With DFT-r2SCAN, we obtain for BaCaLa2Ni (P4/mmm, No. 123) an imaginary part of the interband dielectric function at 0.5 eV of 60, an imaginary part of the interband dielectric function at 0.75 eV of 44, an imaginary part of the interband dielectric function at 1 eV of 31, an imaginary part of the interband dielectric function at 1.25 eV of 22, an imaginary part of the interband dielectric function at 1.5 eV of 20 and an imaginary part of the interband dielectric function at 2 eV of 16.